Simulation summary

| crystal | space group | case | theory | remark | E_vac − EF [eV] |
|---|---|---|---|---|---|
| La5CoAu2 intermetallic | No. 55 | (100) slab, 13.5 Å film | HISS | - | 2.62 |
| BaIrGa2 | P63/mmc | (10-10) surface, 3.7 Å film | vdW-DF-cx | - | 2.92 |
| Fe2CoPtB2 (iron cobalt platinum boride) | No. 42 | (110) slab, 3.7 Å film | HISS | doubtful: the run may have ended in a false, metastable or unconverged electronic or spin state | 4.49 |
| Mg4HfAg5 | P4/mmm | (101) surface, 9.4 Å film | hybrid DFT (HSE06) | - | 3.66 |
| Ta2TiSiC4 | P3m1 | (11-20) surface, 6.5 Å film | DFT-PBEsol | - | 3.87 |
| RuCo2Ni | R3m | (11-20) surface, 6.3 Å film | DFT (r2SCAN) | doubtful | 4.45 |
| Sc4CoNi3 | P4/mmm | (110) surface, 8.8 Å film | DFT (r2SCAN) | doubtful | 3.66 |
| SrCaAg intermetallic | No. 12 | (001) slab, 7.2 Å film | r²SCAN+SOC | - | 2.77 |